Computed values

CF2 adsorbed on the chlorine-terminated Si0.5Ge0.5(100) surface with a (2×1) dimer reconstruction and a single Cl on each dimer atom (molecular adsorption, coverage 0.82 nm⁻²) was studied in r²SCAN+rVV10 (remark: one random arrangement of the alloy; at best metastable, as a reacted form is lower in r2SCAN+rVV10), where its Q_Bader(adsorbate), net equals -0.02 e and its vacuum level shift ΔE_vac due to adsorption equals -0.14 eV. Within r²SCAN on r²SCAN+rVV10 geometries, a C atom (bonded to O and 2 C, and to Si of the surface) of intact adsorbed acetone on pristine C54 TiSi2(001) (at a coverage of 0.64/nm²) (remark: the thin slab distorts; the surface is metastable, as it has a lower form) is found to have a ground-state QTAIM charge of C of -0.10 e, a Q_Bader of C (final state, incl. core-hole charge) of -0.78 e and a screening electrons gained by the adsorbate with the core hole (Bader count, which overstates charge transfer) of 0.49.